Simulation summary

Q: What does AM05 give for monoclinic Rb2Ag2ThO4 (C2/m)?
A: The conduction-band effective mass is 0.59 m_0.

Q: What does r2SCAN give for monoclinic K2LaBiTe4 (P2/m) (remark: doubtful: two programs disagree under PBEsol)?
A: The conduction-band effective mass is 0.30 m_0.

Task: estimate the r2SCAN+D3(BJ) result for trigonal HgB2C8P8 (P-3m1).
Answer: conduction-band effective mass 1.29 m_0

Task: estimate the HISS result for orthorhombic In5GaAs4Sb2 (C222).
Answer: conduction-band effective mass 0.04 m_0

Q: What does r2SCAN give for Ag3SiF7 (Cm)?
A: The conduction-band effective mass is 0.68 m_0.

Task: estimate the sX-LDA result for rhombohedral BiAsSe3 (R3m).
Answer: conduction-band effective mass 0.22 m_0

Task: estimate the r2SCAN result for trigonal RbScZnCl6 (P312) (remark: doubtful).
Answer: conduction-band effective mass 2.23 m_0

Q: What does PBEsol give for monoclinic Mg4O3F2 (C2/m)?
A: The conduction-band effective mass is 0.40 m_0.